- ZrO2 (polar orthorhombic Pca2₁) doped with Y on 6.25% of the cation sublattice and charge-balanced by vacancies on 1.56% of O sites, (111) film at 0% biaxial strain, one quasi-random Zr30Y2O63 cell, uniform polarization reversal with oxygen crossing the cation planes, through Pbcm: DFT (r2SCAN) (remark: not checked against measurements) polarization reversal barrier 145.5 meV per formula unit, energy difference between the reversed and initial states at fixed dopant positions 2.6 meV per formula unit, ½ΔP on switching, c-axis component 67.8 μC cm⁻²
- wurtzite ZnO alloyed with Sr at 4.17% of the cation sites, stress-free, one quasi-random Zn46Sr2O48 cell, uniform polarization reversal through the layered hexagonal structure: HSE06 on r²SCAN+rVV10 geometries (remark: not checked against measurements) polarization reversal barrier 137.6 meV per formula unit
- Hf0.5Zr0.5O2:(Ca,W) in the polar Pca2₁ phase, on 6.25% and 6.25% of cation sites respectively, stress-free, one quasi-random Hf14Zr14Ca2W2O64 cell, uniform polarization reversal through the tetragonal structure: DFT-LDA (remark: not checked against measurements) polarization reversal barrier 37.1 meV per formula unit, energy difference between the reversed and initial states at fixed dopant positions -8.8 meV per formula unit, ½ΔP on switching, c-axis component 55.7 μC cm⁻²
- Y,Ce-codoped polar orthorhombic (Pca2_1) ZrO2 with Y on 6.25% and Ce on 3.12% of the cation sites and compensating vacancies on 1.56% of the O sites, stress-free, one quasi-random Zr29Y2CeO63 cell, uniform polarization reversal with the polar and spacer layers swapping roles: HSE06 on r²SCAN+rVV10 geometries (remark: not checked against measurements) polarization reversal barrier 30.9 meV per formula unit
- wurtzite GaN alloyed with Sc at 37.5% of the cation sites, stress-free, one quasi-random Ga30Sc18N48 cell, uniform polarization reversal through the layered hexagonal structure: HSE06 on r²SCAN+rVV10 geometries (remark: not checked against measurements) polarization reversal barrier 176.1 meV per formula unit
- HfO2:(Lu,Nb) in the polar Pca2₁ phase, on 12.5% and 12.5% of cation sites respectively, stress-free, one quasi-random Hf24Lu4Nb4O64 cell, lowest unconstrained path found for polarization reversal in 32 formula units: r²SCAN+rVV10 (remark: not checked against measurements) polarization reversal barrier 48.7 meV per formula unit
- polar orthorhombic (Pca21) ZrO2 with Si on 6.25% of the cation sites, (111) film at 0% biaxial strain, one quasi-random Zr30Si2O64 cell, uniform polarization reversal with oxygen crossing the cation planes, through Pbcm: r²SCAN+rVV10 (remark: not checked against measurements) polarization reversal barrier 172.3 meV per formula unit, energy difference between the reversed and initial states at fixed dopant positions 0.2 meV per formula unit, ½ΔP on switching, c-axis component 79.6 μC cm⁻², OOP spontaneous polarization 46.5 μC cm⁻²
- HfO2:(La,Nb) in the polar Pca2₁ phase, on 12.5% and 12.5% of cation sites respectively, stress-free, one quasi-random Hf24La4Nb4O64 cell, uniform polarization reversal with oxygen crossing the cation planes, through Pbcm: HSE06 on r²SCAN+rVV10 geometries (remark: not checked against measurements) polarization reversal barrier 142.6 meV per formula unit
- wurtzite GaN with Ca on 8.33% of the cation sites and Ge on 8.33% of the cation sites, stress-free, one quasi-random Ga40Ca4Ge4N48 cell, lowest unconstrained path found for polarization reversal in 48 formula units: DFT (r2SCAN) (remark: not checked against measurements) polarization reversal barrier 89.8 meV per formula unit
- wurtzite Al0.83Sc0.17N alloyed with In at 4.17% of the cation sites, stress-free, one quasi-random Al38Sc8In2N48 cell, uniform polarization reversal through the layered hexagonal structure: r²SCAN+rVV10 (remark: not checked against measurements) polarization reversal barrier 177.5 meV per formula unit, energy difference between the reversed and initial states at fixed dopant positions 0.8 meV per formula unit, ½ΔP on switching, c-axis component 123.7 μC cm⁻²
- polar o-Hf0.5Zr0.5O2 with 6.25% of the cations replaced by Ce, (111) film at -2% biaxial strain, one quasi-random Hf15Zr15Ce2O64 cell, uniform polarization reversal with the polar and spacer layers swapping roles: DFT (r2SCAN) (remark: not checked against measurements) polarization reversal barrier 32.6 meV per formula unit, energy difference between the reversed and initial states at fixed dopant positions -1.1 meV per formula unit, ½ΔP on switching, c-axis component 52.0 μC cm⁻²
- HfO2 (polar orthorhombic Pca2₁) doped with Mn on 6.25% of the cation sublattice and charge-balanced by vacancies on 3.12% of O sites, stress-free, one quasi-random Hf30Mn2O62 cell, uniform polarization reversal through the tetragonal structure: r²SCAN+rVV10 (remark: not checked against measurements) polarization reversal barrier 60.0 meV per formula unit, energy difference between the reversed and initial states at fixed dopant positions 23.7 meV per formula unit, ½ΔP on switching, c-axis component 46.5 μC cm⁻²
- polar Pca2₁ orthorhombic HfO2, (011) film at +2% biaxial strain, lowest unconstrained path found for polarization reversal in 32 formula units: DFT-LDA (remark: not checked against measurements) polarization reversal barrier 25.5 meV per formula unit
- Hf0.5Zr0.5O2 (polar orthorhombic Pca2₁) doped with Y on 6.25% of the cation sublattice and charge-balanced by vacancies on 1.56% of O sites, (111) film at -1% biaxial strain, one quasi-random Hf15Zr15Y2O63 cell, uniform polarization reversal with the polar and spacer layers swapping roles: DFT (PBEsol) (remark: not checked against measurements) polarization reversal barrier 46.6 meV per formula unit, energy difference between the reversed and initial states at fixed dopant positions 18.8 meV per formula unit, ½ΔP on switching, c-axis component 51.0 μC cm⁻²
- ZrO2 (polar orthorhombic Pca2₁) doped with Al on 6.25% of the cation sublattice and charge-balanced by vacancies on 1.56% of O sites, (001) film at 0% biaxial strain, one quasi-random Zr30Al2O63 cell, lowest unconstrained path found for polarization reversal in 32 formula units: DFT (PBEsol) (remark: not checked against measurements) polarization reversal barrier 20.8 meV per formula unit
- ferroelectric Pca21-phase HfO2 with uncompensated V_O (4.69% of O sites), stress-free, Hf32O61 cell, lowest unconstrained path found for polarization reversal in 32 formula units: HSE06 on r²SCAN+rVV10 geometries (remark: not checked against measurements; the saddle is unconfirmed; may be too low; a path that begins at a vacancy wasn't tried) polarization reversal barrier 66.8 meV per formula unit
- ZrO2:(In,Ta) in the polar Pca2₁ phase, on 12.5% and 12.5% of cation sites respectively, stress-free, one quasi-random Zr24In4Ta4O64 cell, uniform polarization reversal through the tetragonal structure: DFT (PBEsol) (remark: not checked against measurements) polarization reversal barrier 49.1 meV per formula unit, energy difference between the reversed and initial states at fixed dopant positions 0.4 meV per formula unit, ½ΔP on switching, c-axis component 53.0 μC cm⁻²
- Al,Ce-codoped polar orthorhombic (Pca2_1) HfO2 with Al on 6.25% and Ce on 3.12% of the cation sites and compensating vacancies on 1.56% of the O sites, stress-free, one quasi-random Hf29Al2CeO63 cell, uniform polarization reversal with the polar and spacer layers swapping roles: HSE06 on r²SCAN+rVV10 geometries (remark: not checked against measurements; may be too low, as this method's own top may lie elsewhere; another path to the same state is lower) polarization reversal barrier 40.6 meV per formula unit
- wurtzite AlN alloyed with Sc at 4.17% of the cation sites, stress-free, one quasi-random Al46Sc2N48 cell, lowest unconstrained path found for polarization reversal in 48 formula units: DFT-LDA (remark: not checked against measurements) polarization reversal barrier 88.9 meV per formula unit
- wurtzite Al0.67Sc0.33N alloyed with Lu at 2.08% of the cation sites, stress-free, one quasi-random Al31Sc16LuN48 cell, lowest unconstrained path found for polarization reversal in 48 formula units: r²SCAN+rVV10 (remark: not checked against measurements) polarization reversal barrier 64.8 meV per formula unit
- polar orthorhombic (Pca21) Hf0.5Zr0.5O2 with Ga on 3.12% of the cation sites and F on 1.56% of the anion sites, stress-free, one quasi-random Zr16Hf15GaO63F cell, uniform polarization reversal through the tetragonal structure: HSE06 on r²SCAN+rVV10 geometries (remark: not checked against measurements) polarization reversal barrier 49.8 meV per formula unit
- cation–anion codoped Pca2₁ ZrO2 (Al on 6.25% of cation sites, F on 3.12% of anion sites), stress-free, one quasi-random Zr30Al2O62F2 cell, uniform polarization reversal with the polar and spacer layers swapping roles: DFT (r2SCAN) (remark: not checked against measurements) polarization reversal barrier 37.4 meV per formula unit, energy difference between the reversed and initial states at fixed dopant positions 29.2 meV per formula unit, ½ΔP on switching, c-axis component 40.4 μC cm⁻²
- wurtzite-structure AlN containing 25 at.% magnesium and 12.5 at.% tantalum relative to total cations, (0001) film at +2% biaxial strain, one quasi-random Al30Mg12Ta6N48 cell, lowest unconstrained path found for polarization reversal in 48 formula units: DFT-LDA (remark: not checked against measurements) polarization reversal barrier 51.9 meV per formula unit
- Al,Gd-codoped polar orthorhombic (Pca2_1) ZrO2 with Al on 3.12% and Gd on 3.12% of the cation sites and compensating vacancies on 1.56% of the O sites, stress-free, one quasi-random Zr30AlGdO63 cell, uniform polarization reversal with the polar and spacer layers swapping roles: DFT (r2SCAN) (remark: not checked against measurements) polarization reversal barrier 23.6 meV per formula unit, energy difference between the reversed and initial states at fixed dopant positions 20.3 meV per formula unit, ½ΔP on switching, c-axis component 41.5 μC cm⁻²